Computed values

rev-vdW-DF2 predicts that Ba2SrAg3In9 (space group Fmm2) has a near-Fermi-level density of states (DOS, window half-width ≈ 0.4 eV) of 0.435 states/eV per atom.
PBEsol gives Ca2MnSbO6 (space group C2/m) (remark: not the ground state) an enthalpy of formation of -2.25 eV per atom.
rev-vdW-DF2 predicts that Zr2TiS6 (space group P-31c) has an enthalpy of formation of -1.61 eV per atom.
HSE06 predicts that VNi2Al (space group P4/mmm) (+2% biaxial strain in the (001) plane) has a lowest Γ-point phonon frequency excluding acoustic modes (imaginary reported as negative) of 166.7 cm⁻¹.